DFT results

Crystal  Case  Theory  Remark  Result
β-Si₃N₄(0001) with 6.0 NH₂/nm² and 6.0 NH/nm²  gain peak (mostly the antisymmetric deformation of CH3 bonded to C) in the infrared difference spectrum (after less before, reacting groups only, field normal to the surface, 20 cm-1 line width) of the step N-H* + Hf(MeCp)2Me(OMe) → N-Hf(MeCp)2(OMe)* + CH4, in-plane cell area of 1.5 nm²  r2SCAN+rVV10  not checked against measurements; the product may have lower forms  IR intensity gained per cell (single-line equivalent at equal height) 12 km/mol
freestanding (101)-oriented ZrO₂ thin film 8 cation layers thick, cut from the ferroelectric orthorhombic Pca2_1 phase  polar axis ∥ c, surface O-to-F exchange (2 F per O) at a coverage of 2 exchanged O per 37 Å² on each face  r2SCAN+rVV10  not checked against measurements; it may have no barrier to the lower form; only metastable  cation layer 1–2 spacing change vs. bulk (layer 1 at the positive polar face) -17.0 %; cation layer 2–3 spacing change vs. bulk (layer 1 at the positive polar face) 12.5 %; cation layer 3–4 spacing change vs. bulk (layer 1 at the positive polar face) -3.0 %; cation layer 4–5 spacing change vs. bulk (layer 1 at the positive polar face) 2.3 %; cation layer 5–6 spacing change vs. bulk (layer 1 at the positive polar face) -0.3 %; cation layer 6–7 spacing change vs. bulk (layer 1 at the positive polar face) 2.4 %